[GGA-PBE] titanium orthosilicate (F-43m, No. 216), Al_{Ti}, 1 of 4 replaced (remark: doubtful): net magnetic moment of the simulation cell (spin only) = 0.184 μB, highest spin moment of any atom = 0.015 μB
[PW91] SD-Li2PNO2, Ge_{P}, 1 of 6 replaced: net magnetic moment of the simulation cell (spin only) = 1 μB, highest spin moment of any atom = 0.222 μB
[GGA-PBE] Al4As3Bi (P3m1, No. 156), neutral v_{Al} (site 3 of 4), periodic cell with 32 atoms (remark: doubtful): net magnetic moment of the simulation cell (spin only) = 0.377 μB, highest spin moment of any atom = 0.084 μB
[HSEsol] ordered In0.5Ga0.5Se (P-6m2, No. 187), Cd_{Ga}, 1 of 8 replaced (remark: doubtful): net magnetic moment of the simulation cell (spin only) = 0.500 μB, highest spin moment of any atom = 0.072 μB
[PBE+D3(BJ)] Ge3N4 (I-43d), C substituting for N, 1 in 16: net magnetic moment of the simulation cell (spin only) = 1 μB, highest spin moment of any atom = 0.366 μB
[PBEsol+U] ScCu2InO4 (scandium copper indium oxide) (P-3m1, No. 164), N_{O} (site 2 of 2), dopant: N, 25% (remark: doubtful): net magnetic moment of the simulation cell (spin only) = 1 μB, highest spin moment of any atom = 0.572 μB
[r²SCAN] Na2NiO2 (C2/m), Au substituting for Ni, 1 in 7: net magnetic moment of the simulation cell (spin only) = 1 μB, highest spin moment of any atom = 0.414 μB
[LDA] InF3 (R-3c), neutral F vacancy, 32-atom cell (remark: doubtful): net magnetic moment of the simulation cell (spin only) = 0.396 μB, highest spin moment of any atom = 0.134 μB
[LDA] rhombohedral ScZnInO4 (R3m), substitutional B on the Zn site, on 1 of 4 sublattice sites (remark: doubtful): net magnetic moment of the simulation cell (spin only) = 0.104 μB, highest spin moment of any atom = 0.028 μB
[GGA-PBEsol] ordered Sn0.75Ge0.25O2 (Immm, No. 71), Ga_{Sn} (site 1 of 2), 1 of 6 replaced (remark: doubtful): net magnetic moment of the simulation cell (spin only) = 0.164 μB, highest spin moment of any atom = 0.028 μB
[GGA-PBEsol] SnSi5Ge6 (Pmm2, No. 25), neutral v_{Si} (site 3 of 3), periodic cell with 24 atoms (remark: doubtful): net magnetic moment of the simulation cell (spin only) = 0.213 μB, highest spin moment of any atom = 0.013 μB
[GGA-PBEsol] ordered ZnTe0.25Se0.75 (P-43m, No. 215), In_{Zn}, 1 of 16 replaced (remark: doubtful): net magnetic moment of the simulation cell (spin only) = 0.926 μB